According to r²SCAN+D3(BJ)-ATM, a neutral carbon vacancy defect (next to 3 Ta and 3 Ti) in Ta3WTi2C6 in P-1 (24 atoms per supercell, pure elements as reference) (remark: doubtful: it includes the strain energy of another functional's geometry) has an energy of formation of 1.09 eV.
According to DFT-HSE06, the neutral sulfur self-interstitial in Cd6HgS4Se3 in R3m (42 atoms per supercell, pure elements as reference) (remark: doubtful: it includes the strain energy of another functional's geometry) has an energy of formation of 1.46 eV.
According to DFT-r2SCAN, a neutral Zn vacancy in Tl2ZnI4 in P21 (28-atom cell, from the pure elements) has an energy of formation of 3.28 eV.
According to PET-OMat-S (machine-learned potential), a neutral lanthanum-on-rhodium antisite defect in La5Rh2Ge in Fmmm (32 atoms per supercell, pure elements as reference) has an energy of formation of 2.77 eV.
According to r²SCAN+rVV10, the neutral tellurium self-interstitial in MgMnTeO6 in P312 (27 atoms per supercell, pure elements as reference) (remark: not the ground state) has an energy of formation of 5.96 eV.
At the MS0 level, a neutral phosphorus-on-copper antisite defect in Ca2Mg2CuP3 in P63/mmc (48 atoms per supercell, pure elements as reference) (remark: doubtful: it includes the strain energy of another functional's geometry) shows an energy of formation of 1.43 eV.
According to r²SCAN+D3(BJ)-ATM, a neutral aluminum vacancy defect (site 1 of 5) in GaAl5N4P2 in P3m1 (36 atoms per supercell, pure elements as reference) (remark: doubtful: it includes the strain energy of another functional's geometry) has an energy of formation of 4.78 eV.
According to DFT-HSE06, a neutral tantalum-on-chromium antisite defect in Ta3Cr in P4/mmm (Cr-rich case, periodic cell with 32 atoms) (remark: doubtful: it includes the strain energy of another functional's geometry) has an energy of formation of -0.60 eV.
At the DFT-PBEsol level, a neutral titanium vacancy defect in CrTiHfN3 in P3m1 (24 atoms per supercell, pure elements as reference) (remark: not the ground state) shows an energy of formation of 3.43 eV.
According to DFT-PBEsol, a neutral C vacancy (site 1 of 4) in Ge3SiC4 in Pm (32-atom cell, from the pure elements) has an energy of formation of -0.37 eV.
According to HSE06+D3(BJ), a neutral Se vacancy (site 2 of 6) in ScSb3Se6 in P1 (30-atom cell, from the pure elements) (remark: doubtful: it includes the strain energy of another functional's geometry) has an energy of formation of 2.42 eV.
According to r²SCAN+SOC, a neutral iridium vacancy defect in Ba2IrAgN in P4/mmm (30 atoms per supercell, pure elements as reference) (remark: doubtful: it includes the strain energy of another functional's geometry) has an energy of formation of 2.57 eV.
According to MACE-MPA-0 (machine-learned potential), a neutral Se-on-Te antisite (site 1 of 3) in SnGe3SeTe3 in Pm (32-atom cell, from the pure elements) has an energy of formation of -0.08 eV.
At the r²SCAN+SOC level, a neutral La-on-Ir antisite in LaIrZn in Pnma (24-atom cell, from the pure elements) (remark: doubtful: it includes the strain energy of another functional's geometry) shows an energy of formation of 2.99 eV.
According to rVV10, the neutral germanium self-interstitial in Y2Ni4SnGe3 in P-4m2 (30 atoms per supercell, pure elements as reference) (remark: doubtful: it includes the strain energy of another functional's geometry) has an energy of formation of 2.81 eV.
According to DFT-PBEsol, the neutral bismuth self-interstitial in MgInBi in F-43m (24 atoms per supercell, pure elements as reference) (remark: doubtful) has an energy of formation of 1.22 eV.
At the DFT-HSE06 level, a neutral chlorine vacancy defect in KTlCl2 in P4/mmm (32 atoms per supercell, pure elements as reference) (remark: doubtful: it includes the strain energy of another functional's geometry) shows an energy of formation of 3.80 eV.
According to DFT-HSE06, a neutral In vacancy in Sr2LaInTe4 in P2/m (32-atom cell, from the pure elements) (remark: doubtful: it includes the strain energy of another functional's geometry) has an energy of formation of 0.70 eV.
At the DFT-r2SCAN level, a neutral Te vacancy in Pb2SeTe in Pmmn (32-atom cell, from the pure elements) shows an energy of formation of 2.27 eV.
At the DFT-PBEsol level, a neutral Nb-on-Ti antisite in TiHf4NbC6 in P3m1 (48-atom cell, from the pure elements) shows an energy of formation of 0.11 eV.
At the DFT-HSE06 level, a neutral rhodium-on-nickel antisite defect (next to 4 Nb, 4 Ni and 4 Rh) in Nb2Rh3Ni3 in Pmmm (32 atoms per supercell, pure elements as reference) (remark: doubtful: it includes the strain energy of another functional's geometry) shows an energy of formation of -0.63 eV.
According to DFT-r2SCAN, a neutral palladium-on-indium antisite defect (next to 7 Pd and 1 Pt) in PtPd3In4 in R-3m (32 atoms per supercell, pure elements as reference) (remark: doubtful) has an energy of formation of 0.24 eV.
According to DFT-PBEsol, a neutral Au-on-Cu antisite in LaAuCu4 in F-43m (24-atom cell, from the pure elements) has an energy of formation of -0.45 eV.
According to optB88-vdW, a neutral tin vacancy defect (9-fold site) in LaRhSn3 in I4mm (25 atoms per supercell, pure elements as reference) (remark: doubtful: it includes the strain energy of another functional's geometry) has an energy of formation of 0.88 eV.